DFT results

Hf₂Si₂O₅N₂ in non-crystalline form, reaction Hf-O + HBr → Hf-Br + H-O of one molecule with one Hf-O bond, at one 2.09 Å bond picked as typical, with the attacked Hf bonded to 5 O and 2 N, and the leaving O to 3 Hf at angles of 99° and 132° to the bond, in the product by r2SCAN+rVV10 (remark: a learned potential made the glass; other bonds change too; the molecule splits at another bond first; the attacked bond doesn't fully break) → distance from the attacked Hf to the leaving O 2.29 Å, distance from the attacked Hf to the molecule's Br 2.91 Å, distance from the molecule's Br to the transferred H 3.89 Å, distance from the leaving O to the transferred H 1.02 Å